CsFe2O3Cl (R3m, no. 160) by GGA-PBE => maximum on-site magnetic moment 3.54 μ_B, net magnetization 0.61 T
PrAuGe (P63mc, no. 186) by GGA-PBE => enthalpy of formation -0.83 eV per atom